Simulation summary

Q: What does DD-RSH-CAM give for B on Sr's site in cubic SrTiO3 (Pm-3m) (remark: this method missed its lab check)?
A: The most positive stable charge state is 1 e and the minimum stable charge q_min is 0.00 e.